Simulation summary

Crystal, Symmetry, Case, Method, Remark, Result
Ru2Ni2Cu, I4/mmm, "(110) surface, 5.5 Å film", DFT-PBEsol, -, vacuum work function 4.96 eV
YPd3AuB, "P6/mmm, No. 191", "Hf at the Y position (18-fold site), 1 in 6", hybrid DFT (HSE06), -, DOS within ~0.4 eV of E_F 0.331 states/eV per atom
(100)-oriented Y2Sc2AlN5 surface, "C2/m, No. 12", 18.8 Å film, DFT-PBEsol, -, ionization energy 2.87 eV
Ni3AuSb8, R-3, "neutral Sb-on-Ni antisite, 48-atom cell, from the pure elements", AM05, doubtful: it includes the strain energy of another functional's geometry, defect formation enthalpy ΔH_f 1.18 eV
(010)-oriented Sc2HfNiCu2Al3 surface, "Amm2, No. 38", 17.9 Å film, mBEEF, -, vacuum work function 3.62 eV
BaAl2S4, -, "(100) film, about 8 Å thick (on the ordered crystal's own axes), with Te for the outermost S", HISS, -, ionization energy 6.67 eV
CsCr5Se8, "C2/m, No. 12", "neutral native Cr interstitial, 28-atom cell", M06-2X, -, total spin moment m_s of the cell 36 μB; highest spin magnetic moment among all atomic sites 3.794 μB
SnGe2Si9, "R3, No. 146", "C at the Ge position (site 2 of 2), 1 in 8", hybrid DFT (HSE06), -, a-axis lattice constant 6.724 angstrom; unit cell dimension c 19.24 angstrom; mean distance between the dopant and its 4 nearest neighbours 2.007 angstrom; relative change in mean atomic volume -2.863 %
TiNbRu3Al, Amm2, -, rMS-RPBEl, -, calculated band-gap energy 0.00 eV
(110)-oriented Y5RuIr4 surface, "P4/mmm, No. 123", 7.2 Å film, DFT-PBEsol, -, vacuum work function 3.92 eV
W3Mo2S6Se4, Cm, "sheet, 2 layers", HISS, -, calculated minimum direct energy gap 2.127 eV; hole eff. mass (directional harmonic avg.) 0.960 mₑ
Pd8SnSb2, "C2/m, No. 12", -, DFT-PBEsol, -, DOS within ~0.4 eV of E_F 0.408 states/eV per atom; Voigt–Reuss–Hill shear modulus 36.99 GPa; isotropic Young's modulus in the Voigt–Reuss–Hill (VRH) scheme 102.9 GPa; ν_VRH 0.391; polycrystalline longitudinal elastic wave velocity v_l 4.286 km/s; polycrystalline shear wave velocity 1.815 km/s